Calculated properties

Calculations on FePS<sub>3</sub> (iron thiophosphate) (C2/m) with rev-vdW-DF2 yield a formation energy from the elements of -0.34 eV per atom.
With PBE, we obtain for GeBi<sub>2</sub>Te<sub>4</sub> (R3m) an electron effective mass m* of 0.12 m₀.